Task: estimate the r2SCAN+rVV10 result for C30H22Br8Cd2N4O12 [P-1].
Answer: calculated band gap 3.55 eV